Calculated properties

## Al2TeSe in Cm
PET-OMat-S+D3(BJ) (machine-learned potential) results
bulk modulus: 26 GPa